DFT results

A neutral K vacancy in RbKPb2As2 (P3m1) (24-atom cell, from the pure elements) was studied in LDA (remark: doubtful: it includes the strain energy of another functional's geometry), where its E$_{f}$ equals 2.21 eV.

A neutral platinum monovacancy in tetragonal Sc-Ru-Pt compound Sc$_{3}$RuPt$_{2}$ (P4/mmm) (24-atom cell, from the pure elements) was studied in GGA-PBEsol (remark: doubtful), where its E$_{f}$ equals 2.67 eV.

Within LDA, neutral interstitial copper in tetragonal titanium vanadium molybdenum oxide TiV$_{2}$MoO$_{10}$ (P4) (28-atom cell, from the pure elements) (remark: doubtful: it includes the strain energy of another functional's geometry) is found to have an E$_{f}$ of 0.24 eV.

Within SevenNet-0 (machine-learned potential), a neutral scandium-on-tantalum antisite defect in monoclinic scandium hafnium tantalum carbide ScHf$_{2}$TaC$_{4}$ (P2/m) (32-atom cell, from the pure elements) is found to have an E$_{f}$ of 0.65 eV.

A neutral Ta vacancy (6-fold site) in Ti3Ta3C4Si2 (P-3m1) (48-atom cell, from the pure elements) was studied in GGA-PBEsol, where its E$_{f}$ equals 6.26 eV.

Within HSE, a neutral niobium-on-gallium antisite defect in tetragonal Nb-Co-Ga-Bi compound Nb$_{2}$Co$_{2}$GaBi (I-42d) (24-atom cell, from the pure elements) (remark: doubtful: it includes the strain energy of another functional's geometry) is found to have an E$_{f}$ of 2.93 eV.

Within GGA-PBEsol, neutral interstitial copper in trigonal SrSnP$_{2}$O$_{8}$ (P-3) (36-atom cell, from the pure elements) is found to have an E$_{f}$ of 3.08 eV.

Within HSE, the neutral nickel self-interstitial in tetragonal calcium palladium nickel arsenide Ca$_{2}$Pd$_{3}$NiAs$_{4}$ (P-4m2) (30-atom cell, from the pure elements) (remark: doubtful: it includes the strain energy of another functional's geometry) is found to have an E$_{f}$ of 0.64 eV.

A neutral arsenic monovacancy (site 1 of 3) in tetragonal ordered InAs$_{0.875}$Sb$_{0.125}$ (P-4m2) (32-atom cell, from the pure elements) was studied in SG4 (remark: doubtful: it includes the strain energy of another functional's geometry), where its E$_{f}$ equals 2.54 eV.

A neutral scandium monovacancy in monoclinic scandium bismuth sulfide ScBi$_{3}$S$_{6}$ (P2$_{1}$/m) (40-atom cell, from the pure elements) was studied in HSE (remark: doubtful: it includes the strain energy of another functional's geometry), where its E$_{f}$ equals 8.10 eV.

Within LDA, a neutral antimony monovacancy (site 3 of 5) in monoclinic ordered Ga$_{0.8}$Al$_{0.2}$Sb (Cm) (30-atom cell, from the pure elements) (remark: doubtful: it includes the strain energy of another functional's geometry) is found to have an E$_{f}$ of 3.12 eV.

Within LDA, neutral interstitial copper in paraelectric SbSI (Pnma) (24-atom cell, from the pure elements) (remark: doubtful: it includes the strain energy of another functional's geometry) is found to have an E$_{f}$ of 0.86 eV.

Within PET-MAD-S 1.6 (machine-learned potential), a neutral niobium monovacancy (site 2 of 3) in monoclinic Hf$_{5}$Nb$_{3}$CN$_{7}$ (Pm) (32-atom cell, from the pure elements) is found to have an E$_{f}$ of 1.85 eV.

A neutral arsenic monovacancy (next to 2 Ga and 2 In) in tetragonal ordered In$_{0.4}$Ga$_{0.4}$Al$_{0.2}$As (I-4m2) (30-atom cell, from the pure elements) was studied in r²SCAN, where its E$_{f}$ equals 3.03 eV.

A neutral mercury monovacancy in trigonal HgGeTe (P3m1) (27-atom cell, from the pure elements) was studied in HSE (remark: doubtful: it includes the strain energy of another functional's geometry), where its E$_{f}$ equals 0.06 eV.

A neutral arsenic-on-boron antisite defect (site 1 of 5) in monoclinic Ga$_{3}$B$_{5}$N$_{4}$As$_{4}$ (Cm) (32-atom cell, from the pure elements) was studied in PET-OMat-S (machine-learned potential), where its E$_{f}$ equals 3.19 eV.